Within DFT-LDA, Zn-doped polar orthorhombic Hf$_{0.5}$Zr$_{0.5}$O$_{2}$ (Pca2₁) with Zn on 3.12% of cation sites and charge-compensating vacancies on 1.56% of O sites ((111) film, -2% biaxial strain, one Zr$_{16}$Hf$_{15}$ZnO$_{63}$ SQS) (remark: not checked against measurements) is found to have a mean static permittivity (at fixed strain) of 22.4, a static permittivity normal to the film (at fixed strain) of 23.4, a mean optical permittivity of 5.30, a static permittivity along the long axis a (at fixed strain) of 19.2, a static permittivity along b (at fixed strain) of 23.4 and a static permittivity along the polar axis c (at fixed strain) of 24.6. Within r2SCAN+rVV10, a 6-atom Ti cluster on graphene (lowest flat-lying form) is found to have a shortest Ti-Ti distance within the cluster of 2.59 Å, a shortest distance to a surface C atom of 2.18 Å, a net Bader charge on the cluster of 3.55 e, a net Hirshfeld spin moment on the cluster of 0.2 μB and an adhesion energy against the free cluster frozen in this shape (positive if bound) of 6.98 eV. An O atom (bonded to 1 In and 3 Zn at 1.88 to 2.08 Å) in amorphous In-Zn-O with In:Zn = 1:2 (melt-quench model no. 2, without defects) was studied in r2SCAN with semicore states (remark: such values missed their lab check; a learned potential made the glass), where its quadrupole coupling C_Q of ¹⁷O equals -3.32 MHz. Within harmonic transition-state theory on rev-vdW-DF2, the reaction N2* → 2 N* on Al-terminated θ-CuAl2(001) (remark: this method missed its lab check on barriers) is found to have a log10 of the backward rate constant in s⁻¹ (300 °C, per site at unit coverages) of -15.0 and a log10 of the reaction probability per collision from the gas (300 °C) of -5.7. Within a collision-limit estimate on CCSD(T)//PBE0-D3(BJ), the gas-phase reaction [GaMe2(OAc)]2 → 2 GaMe2(OAc) (remark: not checked against measurements) is found to have a log10 of an upper bound on the high-pressure rate constant in s⁻¹ (200 °C) of 10.9 and a log10 of an upper bound on the high-pressure rate constant in s⁻¹ (300 °C) of 12.4. Within ωB97M-V//r2SCAN+rVV10, the etch step (*Ge)(*Si)(*SiH)SiH + H2O2(g) → (*Ge)(*SiH)SiH(OH) + *Si(OH) (H2O2 breaking the Si-Si back bond; Ge in place of one of the site's Si neighbours) on Si(100)-(2×1):H with one H on each dimer atom (1.18 nm² slab cell) (remark: not checked against measurements) is found to have an adsorption energy before reaction (negative if bound) of -0.30 eV and a reaction energy (from the separated reactants to the product) of -4.30 eV. Within r2SCAN ΔSCF on r2SCAN+rVV10 geometries, a surface F atom (bonded to 2 Al; 0.1 Å above the adsorbate-free surface's top heavy atom) beside reacted MoF6 (turned into F6MoO (with O from the slab, on Al)) on F-terminated amorphous Al$_{2}$O$_{3}$ (7.2 F nm⁻²) (surface coverage 0.90 nm⁻²) (remark: its lab check passed, but had no case like this; one small patch, and a learned potential made the glass; the surface is metastable, as it has a lower form; other products may be lower) is found to have a core-level F 1s binding energy (from the vacuum level of the adsorbate-free surface, calibrated to one measured line) of 692.54 eV. dissociation of adsorbed CH$_{2}$OH into CHOH* and H* on Si-terminated Mo$_{3}$Si(110) was studied in harmonic transition-state theory on RPBE//rev-vdW-DF2, where its log10 of the forward rate constant in s⁻¹ (200 °C) equals 4.7, its log10 of the forward rate constant in s⁻¹ (300 °C) equals 6.2, its log10 of the forward rate constant in s⁻¹ (400 °C) equals 7.3 and its log10 of the backward rate constant in s⁻¹ (300 °C, per site at unit coverages) equals 12.0. Within ωB97M-V//ωB97X-D3(BJ), gaseous PtO2 (name: platinum dioxide) (remark: spin-contaminated) is found to have a Pt 6s share of the orbital emptied by vertical ionization of 42 %, a Pt 5d share of the orbital emptied by vertical ionization of 36 %, a O 2p share of the orbital emptied by vertical ionization of 18 %, a share of the orbital emptied by vertical ionization that lies outside the free atoms' occupied shells of 4 % and a root-mean-square radius of the orbital emptied by vertical ionization of 1.4 Å. The reaction Hf(THF)* + 4 Cl* → Hf vacancy + HfCl4(THF)(g) at a top Hf atom (originally bonded to 4 O and 3 Cl) on Cl-terminated m-HfO$_{2}$($\bar{1}$11) (9.2 Cl nm⁻²) (1.31 nm² slab cell) was studied in HSE06-D3(BJ)//r2SCAN+rVV10 (remark: not checked against measurements; includes the strain of a crowded layer; may include a rearrangement of the surface), where its desorption energy of the etch product equals 2.17 eV. Within ωB97M-V//PBE0-D3(BJ), the gas-phase reaction Rh(EtCp)(cod) → Rh(EtCp) + cod (cod: 1,5-cyclooctadiene) (remark: not checked against measurements; unsure, as CCSD(T) disagrees) is found to have a reaction enthalpy at 298 K of 340.0 kJ/mol. Within HSE06 on r2SCAN geometries, a Zn atom (neighbours O at 1.87, 1.96 and 1.99 Å; nearest metal Zn at 2.73 Å; 4.22 Å from the defect) at an O vacancy holding one H (charge 0; as H on metal; the missing O was bonded to 1 Ga and 2 Zn; nearest metals Ga at 1.8 Å, Zn at 2.1 Å, Zn at 2.7 Å, Zn at 2.8 Å and Zn at 3.7 Å) in a-InGaZnO (In:Ga:Zn = 1:1:2) (remark: a learned potential made the glass; it may ionize in a larger cell; this form is never the stable one in HSE06) is found to have a net s spin on the atom (in its PAW sphere) of 0.030 electrons, a net p spin on the atom (in its PAW sphere) of 0.031 electrons and a net d spin on the atom (in its PAW sphere) of 0.013 electrons. Within HSE06 on r2SCAN geometries, an O atom (bonded to 3 In; to 3 In and 1 Zn without the defect; 3.06 Å from the defect) at interstitial H (charge +1; as a hydroxyl; nearest metals In at 2.6 Å, In at 2.6 Å, In at 3.0 Å, In at 3.1 Å and In at 3.2 Å) in amorphous In-Ga-Zn oxide (In:Ga:Zn = 10:1:1) (remark: such values missed their lab check; a learned potential made the glass; includes a lasting rearrangement of the glass) is found to have a quadrupole coupling C_Q of ¹⁷O of 3.06 MHz. An O atom (bonded to 1 In and 2 Ga; 2.75 Å from the defect) at an O vacancy holding one H (charge -1; as H on metal; the missing O was bonded to 2 In and 1 Ga; nearest metals In at 1.9 Å, Ga at 1.9 Å, In at 2.1 Å, Zn at 3.9 Å and Zn at 3.9 Å) in a-InGaZnO$_{4}$ at a low density of 5.53 g/cm³ was studied in LAK on r2SCAN geometries (remark: such values missed their lab check; a learned potential made the glass; metals trap two of the electrons, and in HSE06 such forms are almost never as stable as charge +1), where its quadrupole coupling C_Q of ¹⁷O equals 3.95 MHz. Within r2SCAN+rVV10, the reaction NMe3 → C3H9N* (in which the surface's N-Si bond parts; NMe3 = trimethylamine) on a-Si$_{3}$N$_{4}$ slab terminated by NH$_{2}$ (4.3 nm⁻²) and NH (4.3 nm⁻²) (in-plane cell area 1.16 nm²) (remark: not checked against measurements; its edge-sharing tetrahedra may be unusually reactive; one patch of a glass that a learned potential made; other bonds change too; the slab has a lower form) is found to have a reaction energy (from the separated reactants to the adsorbed products) of -0.53 eV. A Zn atom (bonded to 4 O; 3.76 Å from the defect) at an O vacancy (charge 0; the missing O was bonded to 2 Ga and 2 Zn; nearest metals Ga at 1.4 Å, Ga at 1.6 Å, Zn at 2.3 Å, Zn at 2.8 Å and Zn at 2.9 Å) in amorphous Ga-Zn-O with Ga:Zn = 1:1 was studied in LAK on r2SCAN geometries (remark: such values missed their lab check; a learned potential made the glass), where its quadrupole coupling C_Q of ⁶⁷Zn equals -21.4 MHz.